First-principles data

r²SCAN+rVV10//rev-vdW-DF2 gives the bond scission of adsorbed CH2CHC(C)O that gives CHCHC(C)O* and H* on molybdenum (321) (remark: the same calculation in rev-vdW-DF2 missed its lab check) an Ea from the adsorbed reactant of 0.33 eV.
rev-vdW-DF2 gives the reaction Al(CH3)(Cp)* → Al(Cp)* + CH3* on Al/Ir-terminated IrAl(110) (remark: this method missed its lab check) an Ea from the adsorbed reactant of 1.52 eV.